Within rev-vdW-DF2, Ru(C2H4)F4 adsorbed on Ru(0001) (remark: this method missed its lab check; some starts fell apart, so it may be short-lived) is found to have a formation energy (against Ru(s), CH4(g), HF(g) and H2(g)) of 1.18 eV. Mo(CH2CHCCH2)/Mo(110) was studied in optB88-vdW//rev-vdW-DF2 (remark: the same calculation in rev-vdW-DF2 missed its lab check; a bond is so stretched that an adsorbate may be little more than its pieces; some starts fell apart, so it may be short-lived), where its formation energy (against Mo(s), CH4(g) and H2(g)) equals 3.55 eV.